1. diamond (carbon), substitutional Ga (Ga(C)), charge 0, spin 1/2, about C3v symmetry, nucleus: C with 4 C at 1.53 to 1.54 Å, 3.72 Å from the atom with the most spin, mean of 3 alike: HSE06 isotropic ¹³C hyperfine coupling constant 3.66 MHz, b(¹³C) (where A∥ = a + 2b) 1.51 MHz, net unpaired spin inside the atomic Voronoi polyhedron 0.009 electrons, PAW-sphere s spin population of the atom 0.001 electrons, p-projected spin magnetization within the atom's PAW sphere 0.006 electrons
2. 3C-carborundum, Au replacing Si (Au(Si)), 3C polytype, charge -2, spin 1/2, about Cs symmetry, nucleus: C with 3 Si at 1.80 to 1.83 Å and 1 Au at 2.14 Å, 3.47 Å from the atom with the most spin, mean of 2 alike: r²SCAN on HSE06 geometries (remark: in a test radical the isotropic part was over 25% off the all-electron value) isotropic ¹³C hyperfine coupling constant 11.6 MHz, b(¹³C) (where A∥ = a + 2b) 8.59 MHz
3. α-quartz SiO2 (P3221), C on Si's site next to Zr on Si's site, charge -1, spin 1/2, about C1 symmetry, nucleus: C with 3 O at 1.31 to 1.38 Å, part of the defect and with the most spin: HSE06 (remark: a lower, rearranged state exists) isotropic ¹³C hyperfine coupling constant 427 MHz, b(¹³C) (where A∥ = a + 2b) 69.2 MHz, net unpaired spin inside the atomic Voronoi polyhedron 0.648 electrons, PAW-sphere s spin population of the atom 0.066 electrons, p-projected spin magnetization within the atom's PAW sphere 0.340 electrons